Calculations on HCOOH on Mo(110) precovered with 1.7 ethylbenzene molecules per nm² (1.75 nm² cell, PhEt: ethylbenzene) with rev-vdW-DF2 (remark: the search may have missed a lower arrangement of the layer) yield a nearest-neighbour O_ads–Mo_surf distance of 2.17 Å, a nearest-neighbour C_ads–Mo_surf distance of 2.20 Å, a longest intra-adsorbate O-C bond length of 1.49 Å, a C–H bond distance in the adsorbate of 1.11 Å and an O–H bond distance in the adsorbate of 0.98 Å.